ScNi<sub>8</sub>P<sub>2</sub> [C2/m, monoclinic], (001) face, 6.7 Å film | vdW-DF-cx | theoretical energy band gap 0.00 eV
ScPd<sub>2</sub>In<sub>7</sub> [I4/mmm, tetragonal], (100) face, 6.8 Å film | r²SCAN | theoretical energy band gap 0.00 eV
SrRh<sub>2</sub>Zn<sub>2</sub> [I4/mmm, tetragonal], (100) face, 10.6 Å film | HSE | theoretical energy band gap 0.00 eV
Fe (iron), film, in (0001) orientation,, about 8 Å thick, with Ni for the outermost Fe | MS0 | theoretical energy band gap 0.00 eV
Nb<sub>3</sub>WC<sub>4</sub> [R-3m, rhombohedral], (11-20) face, 4.7 Å film | HSE | theoretical energy band gap 0.00 eV
NbGe [P2<sub>1</sub>3, cubic] | HISS | theoretical energy band gap 0.00 eV
Sr4Ca3 [I4/mmm], (110) surface, 9.7 Å film | r²SCAN | theoretical energy band gap 0.00 eV
In2Ga2AsSb3 [P3m1], (11-20) surface, 4.4 Å film | r²SCAN | theoretical energy band gap 1.69 eV
UO<sub>2</sub>F<sub>2</sub> (uranyl fluoride) [R-3m, rhombohedral], two-dimensional (2D) nanosheet, 2 layers | r2SCAN+D3(BJ) | theoretical energy band gap 2.76 eV
NiAgCu<sub>2</sub> [I4/mmm, tetragonal], (100) face, 7.5 Å film | HISS | theoretical energy band gap 0.00 eV
Pt<sub>3</sub>Te<sub>2</sub> [R32, rhombohedral], (10-10) face, 7.8 Å film | GGA-PBEsol | theoretical energy band gap 0.00 eV
La<sub>3</sub>RuSn [P2<sub>1</sub>/m, monoclinic], (010) face, 3.6 Å film | HSE | theoretical energy band gap 0.00 eV